First-principles data

We ran r2SCAN meta-GGA on a (110)-oriented surface of Zr₄RuRh (P4/mmm, tetragonal) (thickness t = 6.9 Å) and found that its E_surf is 1.81 J m-2. We ran DFT (PBEsol) on the (010) surface of Y3GaSe2 (Immm) (5.7 Å film) and found that its E_surf is 0.77 J m-2. We ran r²SCAN+SOC on a neutral missing In atom (v_{In}) (site 4 of 5) in In₅Ga₂As₂Sb₅ (R3m, rhombohedral) (42 atoms per supercell) and found that its electronic density of states near the Fermi level (within about 0.4 eV) is 0.195 states/eV per atom. When a neutral Pd antisite on the Nb site (Pd_{Nb}) (8-fold site) in Ta₅Nb₄Pd (P4/mmm, tetragonal) (relative to the pure elements, supercell of 40 atoms) is calculated with DFT (PBEsol), the formation energy E_f is -1.07 eV. We ran OFR2 on Mo₃VS₆Se₂ (Pm, monoclinic) and found that its electronic density of states near the Fermi level (within about 0.4 eV) is 0.323 states/eV per atom. When a neutral missing Ca atom (v_{Ca}) in CaAuBi (Cmc2₁, orthorhombic) (24 atoms per supercell) is calculated with HSE06 hybrid DFT (remark: doubtful: the average over energy may be far from the value at the Fermi level itself, and can even change the other way), the electronic density of states near the Fermi level (within about 0.4 eV) is 0.208 states/eV per atom. When In₅GaN₄As₂ (P1, triclinic) is calculated with HSE06 hybrid DFT, the electronic density of states near the Fermi level (within about 0.4 eV) is 0.050 states/eV per atom. We ran DFT (PBEsol) on Al substituting for Co in Co3N (P6322) (1 in 18) and found that its electronic density of states near the Fermi level (within about 0.4 eV) is 1.163 states/eV per atom, its spin polarization near the Fermi level is -39.18 %, its M_tot per cell is 12.18 μ_B and its maximum site-projected spin moment is 0.926 μ_B. When a S dopant on a F site (S_{F}) in PdNF (P1̄, triclinic) (1 in every 12 substituted) is calculated with optPBE-vdW, the electronic density of states near the Fermi level (within about 0.4 eV) is 0.286 states/eV per atom. We ran HSE06 hybrid DFT on a neutral C interstitial in WPd4 (R-3m) (35-atom cell, from the pure elements) (remark: doubtful: it includes the strain energy of another functional's geometry) and found that its formation energy E_f is 0.79 eV. When an As dopant on a Se site (As_{Se}) in Ba₃SeF₃ (R3̄, rhombohedral) (1 in every 4 substituted) is calculated with CAM-B3LYP, the calculated HOMO-LUMO gap is 2.501 eV, the M_tot per cell is 1 μ_B and the maximum site-projected spin moment is 0.014 μ_B. We ran PET-OMAD-S (machine-learned potential) on As substituting for Si (next to 5 Hf, 3 Pd and 1 Si) in Hf2PdSi2 (C2/m) (1 in 12) and found that its substitutional energy is 0.62 eV.